Calculated properties

| crystal | space group | case | functional | calculated E_g^dir [eV] | experimental value |
|---|---|---|---|---|---|
| PbSrSb4O12 | No. 162 | - | HSE06@PBE | 4.146 | - |
| SnSi2O6 | No. 21 | - | r²SCAN | 3.980 | - |
| Ta3VS10 | No. 6 | - | r²SCAN | 1.078 | - |
| HfZrGe2O8 | P2 | on the lattice of HfZrTi2O8 | r²SCAN0 | 5.973 | - |
| Mg3Sb2 | P-3m1 | +0.8% uniaxial strain along [0001] | PBEsol0 | 2.388 | - |
| W3MoSe8 | Pmm2 | -1.6% uniaxial strain along [100] | GFN1-xTB (tight binding) | 1.351 | - |
| CuAu-ordered Ga2PAs | - | -3% biaxial strain in the (001) plane, other dimensions held | PBEsol | 1.282 | GaP0.5As0.5 (alloy, F-43m): smallest direct gap 2.04 eV (polycrystal, 1e+17 carriers per cm³, 300 K, electroreflectance) |
| YSc2In2N5 | R-3m | -2% uniaxial strain along [1-100] | PW91 | 1.728 | - |